First-principles data

Calculations on a neutral fluorine-site vacancy (next to 3 Li and 1 Mn) in Li$_{2}$MnF$_{5}$ in C2/c (supercell of 32 atoms) with DFT (PBEsol) (remark: doubtful: the moment doesn't fit the electron count, so bands are partly filled on this k-mesh) yield a net magnetic moment of the simulation cell (spin only) of 0.788 μ_B and a largest local magnetic moment (spin contribution) of 4.008 μ_B.

With HLE17, we obtain for a neutral indium-site vacancy (site 1 of 2) in YScIn$_{2}$N$_{4}$ in P2/m (supercell of 32 atoms) a net magnetic moment of the simulation cell (spin only) of 3.007 μ_B and a largest local magnetic moment (spin contribution) of 0.372 μ_B.

Calculations on antimony replacing phosphorus (site 2 of 2) in MgCu$_{2}$P$_{2}$O$_{8}$ in P1 (1 of 8 replaced) with r2SCAN meta-GGA yield a net magnetic moment of the simulation cell (spin only) of 0.000 μ_B and a largest local magnetic moment (spin contribution) of 0.722 μ_B.

With rVV10, we obtain for Al substituting for Pt in PtS2O8 in C2/m (1 in 4) a net magnetic moment of the simulation cell (spin only) of 0.996 μ_B and a largest local magnetic moment (spin contribution) of 0.197 μ_B.

Calculations on a neutral silicon interstitial in ordered Sn$_{0.2}$Si$_{0.8}$ in Imma (supercell of 50 atoms) with r2SCAN meta-GGA (remark: doubtful) yield a net magnetic moment of the simulation cell (spin only) of 0.500 μ_B and a largest local magnetic moment (spin contribution) of 0.108 μ_B.

With r2SCAN meta-GGA, we obtain for selenium replacing nitrogen (site 2 of 2) in orthorhombic magnesium silicon nitride in Pna2$_{1}$ (x_Se = 3.12%) a net magnetic moment of the simulation cell (spin only) of 1 μ_B and a largest local magnetic moment (spin contribution) of 0.089 μ_B.

With PBE0, we obtain for a neutral zinc-site vacancy (site 3 of 6) in MgZn$_{6}$O$_{7}$ in R3m (supercell of 42 atoms) a net magnetic moment of the simulation cell (spin only) of 2 μ_B and a largest local magnetic moment (spin contribution) of 0.595 μ_B.

Calculations on sodium replacing calcium in PbFCl-type calcium hydride chloride in P4/nmm (1 of 8 replaced) with HSE06 hybrid DFT (remark: doubtful) yield a net magnetic moment of the simulation cell (spin only) of 0.500 μ_B and a largest local magnetic moment (spin contribution) of 0.077 μ_B.

Calculations on a neutral aluminum-site vacancy (site 2 of 4) in Ga$_{4}$Al$_{4}$N$_{7}$P in Cm (supercell of 32 atoms) with r2SCAN+D4 (remark: doubtful: a label or description may not fit the structure that was computed) yield a net magnetic moment of the simulation cell (spin only) of 0.375 μ_B and a largest local magnetic moment (spin contribution) of 0.275 μ_B.

Calculations on neutral interstitial helium in Cs$_{2}$MoBr$_{6}$ in Fm$\bar{3}$m (supercell of 36 atoms) with HSE06 hybrid DFT yield a net magnetic moment of the simulation cell (spin only) of 8 μ_B and a largest local magnetic moment (spin contribution) of 1.771 μ_B.

With DFT (PBEsol), we obtain for iron replacing silicon (site 1 of 2) in keatite (silica) (1 of 12 replaced) a net magnetic moment of the simulation cell (spin only) of 4 μ_B and a largest local magnetic moment (spin contribution) of 2.885 μ_B.

With r2SCAN meta-GGA, we obtain for rhodium replacing gallium (2-fold site) in iron trigallide in P4$_{2}$/mnm (1 of 24 replaced) (remark: doubtful: the moment doesn't fit the electron count, so bands are partly filled on this k-mesh) a net magnetic moment of the simulation cell (spin only) of 2.665 μ_B and a largest local magnetic moment (spin contribution) of 1.466 μ_B.

With BEEF-vdW, we obtain for antimony replacing polonium (site 1 of 3) in Tl$_{2}$Po in P3 (x_Sb = 11.1%) (remark: doubtful) a net magnetic moment of the simulation cell (spin only) of 0.004 μ_B and a largest local magnetic moment (spin contribution) of 0.000 μ_B.

Calculations on nitrogen replacing phosphorus in a sheet of CrPO$_{5}$ (1 of 4 replaced) with r2SCAN+rVV10 yield a net magnetic moment of the simulation cell (spin only) of 4 μ_B and a largest local magnetic moment (spin contribution) of 0.865 μ_B.

With r2SCAN meta-GGA, we obtain for tungsten replacing vanadium in scheelite-type yttrium orthovanadate in I4$_{1}$/a (1 of 4 replaced) a net magnetic moment of the simulation cell (spin only) of 1 μ_B and a largest local magnetic moment (spin contribution) of 0.372 μ_B.

Calculations on a neutral indium-site vacancy (site 2 of 3) in ScIn$_{3}$S$_{6}$ in P2$_{1}$/m (supercell of 40 atoms) with BEEF-vdW (remark: doubtful) yield a net magnetic moment of the simulation cell (spin only) of 0.331 μ_B and a largest local magnetic moment (spin contribution) of 0.086 μ_B.

Calculations on Ag substituting for Ni (next to 8 Au and 4 Ni) in Ni3Au5 in Cmmm (1 in 12) with r2SCAN meta-GGA (remark: doubtful) yield a net magnetic moment of the simulation cell (spin only) of 6.129 μ_B.

With rVV10, we obtain for antimony replacing copper in copper metasilicate in Pmma (1 of 8 replaced) (remark: not the ground state) a net magnetic moment of the simulation cell (spin only) of 6 μ_B and a largest local magnetic moment (spin contribution) of 0.650 μ_B.

With r2SCAN meta-GGA, we obtain for a neutral strontium-site vacancy in BaSrFe$_{2}$O$_{6}$ in P4/mmm (supercell of 40 atoms) (remark: doubtful: two programs disagree under PBEsol) a net magnetic moment of the simulation cell (spin only) of 30.94 μ_B.

Calculations on O substituting for Cl in RbGeF2Cl in P21/m (1 in 6) with BEEF-vdW yield a net magnetic moment of the simulation cell (spin only) of 1 μ_B and a largest local magnetic moment (spin contribution) of 0.283 μ_B.

With DFT (PBEsol), we obtain for a substitutional antimony impurity at the selenium site in Zn4SSeTe2 in I-4, #82 (1 in 4) (remark: doubtful) a net magnetic moment of the simulation cell (spin only) of 0.335 μ_B and a largest local magnetic moment (spin contribution) of 0.073 μ_B.

With WC, we obtain for Lu substituting for Ca in CaPtF6 in R-3 (1 in 4) a net magnetic moment of the simulation cell (spin only) of 1 μ_B and a largest local magnetic moment (spin contribution) of 0.209 μ_B.

Calculations on a neutral hafnium-site vacancy (site 1 of 2) in a sheet of Hf$_{3}$PtS$_{8}$ (supercell of 36 atoms) with HLE16 (remark: doubtful) yield a net magnetic moment of the simulation cell (spin only) of 4 μ_B.

With r2SCAN meta-GGA, we obtain for a neutral bismuth-site vacancy in BiCrF$_{6}$ in R$\bar{3}$ (supercell of 32 atoms) a net magnetic moment of the simulation cell (spin only) of 8.998 μ_B and a largest local magnetic moment (spin contribution) of 2.839 μ_B.

With SOGGA, we obtain for a neutral barium-site vacancy (site 2 of 2) in Ba$_{6}$PtS$_{5}$ in C2/m (supercell of 36 atoms) a net magnetic moment of the simulation cell (spin only) of 1.999 μ_B and a largest local magnetic moment (spin contribution) of 0.395 μ_B.

With MGGAC, we obtain for P substituting for S (4-fold site) in NaAsS2 in Cc (1 in 16) a net magnetic moment of the simulation cell (spin only) of 1.018 μ_B and a largest local magnetic moment (spin contribution) of 0.292 μ_B.

Calculations on lead replacing sodium in NaLiS in P4/nmm (x_Pb = 6.25%) with r2SCAN+rVV10 yield a net magnetic moment of the simulation cell (spin only) of 1 μ_B and a largest local magnetic moment (spin contribution) of 0.312 μ_B.

Calculations on bromine replacing chlorine in cesium sodium iron chloride in I4/mmm (1 of 18 replaced) with DFT (PBEsol) yield a net magnetic moment of the simulation cell (spin only) of 15 μ_B and a largest local magnetic moment (spin contribution) of 3.899 μ_B.

Calculations on titanium replacing vanadium (site 4 of 4) in Ba$_{8}$V$_{7}$O$_{22}$ in R$\bar{3}$m (1 of 7 replaced) with HSE03 yield a net magnetic moment of the simulation cell (spin only) of 6 μ_B and a largest local magnetic moment (spin contribution) of 1.948 μ_B.

With r2SCAN meta-GGA, we obtain for a neutral magnesium-site vacancy (site 1 of 4) in Mg$_{4}$Sn$_{3}$Ge$_{3}$O$_{16}$ in P3m1 (supercell of 26 atoms) a net magnetic moment of the simulation cell (spin only) of 2 μ_B and a largest local magnetic moment (spin contribution) of 0.505 μ_B.

With BLYP+D3, we obtain for a neutral Cd-on-Ga antisite in CdGa2SiO6 in P-3m1 (40-atom cell) (remark: doubtful) a net magnetic moment of the simulation cell (spin only) of 0.000 μ_B and a largest local magnetic moment (spin contribution) of 0.000 μ_B.

With vdW-DF-cx, we obtain for scandium replacing lead in pyrite-type lead dioxide in Pa$\bar{3}$ (1 of 8 replaced) (remark: doubtful) a net magnetic moment of the simulation cell (spin only) of 0.000 μ_B and a largest local magnetic moment (spin contribution) of 0.000 μ_B.